Simulation summary

RPBE//rev-vdW-DF2 predicts that an adlayer of CN on Si-terminated tetragonal MoSi2(112) (1.24 nm² cell) (remark: not checked against measurements; the surface itself rearranges) has a mean formation energy per adsorbate at 8.1 per nm², referenced to CH4(g), NH3(g) and H2(g) of 3.20 eV and a mean formation energy per adsorbate at 9.7 per nm², referenced to CH4(g), NH3(g) and H2(g) of 3.28 eV.
r2SCAN gives an interstitial O2 molecule in a-InGaZnO of composition In:Ga:Zn = 10:1:1 (charge -2, as a peroxide ion, with O bonded to In at 2.21 Å, In at 2.24 Å, In at 2.57 Å, and O bonded to Ga at 2.02 Å, In at 2.43 Å, In at 2.53 Å) (remark: a learned potential made the glass) a length of the O-O bond of 1.487 Å, an ω_max of the defect (harmonic, host fixed) of 896 cm^-1 and an average net Bader charge on that O of -0.73 e.
PBEsol gives perovskite SrTiO3 with 1 Ti replaced by Hf in a supercell of 4 formula units (P1 film in (110) orientation, epitaxial strain η = +2%, pseudocubic axes chosen so that a ≤ b, one domain, lattice vectors held fixed, T = 0 K) (remark: the same calculation in r2SCAN+rVV10 missed its lab check; for one orientation of the dopants; seems to include a switch that may be irreversible; the cell is polar, so this may be a frozen ferroelectric's response; r2SCAN+rVV10 missed a lab check of how strain shifts anatase's soft mode; omits the quantum motion that keeps real SrTiO3 non-polar) an out-of-plane induced polarization at 1 MV/cm (softer sense) of 19.14 μC cm⁻² and a dielectric energy storage density under 1 MV/cm perpendicular to the film for the softer field sign of 7.69 J/cm³.
r2SCAN ΔSCF on HSE06 geometries predicts that an O atom (bonded to 2 Si at 1.62 to 1.64 Å with an angle of 130°; 2.6 Å from the defect's centre; 0.2 Å into the Si from the interface) at interstitial H (charge 0; spin moment 1 μB; 1.9 Å into the Si from the interface) in a stack of model structure 2 for the SiO2-on-Si(001) system (remark: atoms' shifts narrowly missed their lab check; one small model of the interface; the mean of any spin-split line; includes this model's interface dipole) has an O 1s XPS peak shift toward higher binding energy from the average position inside the amorphous SiO2 before the defect is introduced of -1.41 eV.